Calculated properties

When the gas-phase dissociation PtHMe(cod)⁻ → PtH(cod) + CH3⁻ (cod: 1,5-cyclooctadiene) is calculated with ωB97M-V//ωB97X-D3(BJ) (remark: not checked against measurements; the ion is at best metastable; a dipole-bound anion wouldn't show in this basis), the dissociation energy at 0 K is 2.91 eV. When a defect pair of a Li interstitial and substitutional Al on the Si site (Liᵢ–Al_Si) in quartz (SiO₂) (P3₂21) (charge 0, atom: O with 1 Si at 1.60 Å, 1 Al at 1.77 Å and 1 Li at 1.92 Å, 1.8 Å from the defect) is calculated with PBEsol ΔSCF on r2SCAN geometries (remark: such values missed their lab check), the core-level O 1s binding-energy shift (relative to the perfect crystal) is -0.70 eV.